Calculated properties

1. VPd5Si in P4/mmm: r2SCAN magnetic moment 0.23 μB/atom
2. ZrTaSe2Te2 in P-3m1, at 1 GPa: r²SCAN+rVV10+SOC volume 25.5 Å³/atom
3. monoclinic Cs2 In1 Sb1 in P2<sub>1</sub>/m, No. 11, +1% uniaxial strain along [010]: revTPSS (remark: doubtful) electron effective mass 1.01 m_e
4. monoclinic Au2 Ca1 Ge1 S2 Se2 in C2, No. 5, +2.4% biaxial strain in the (100) plane: rev-vdW-DF2 volume 25.0 Å³/atom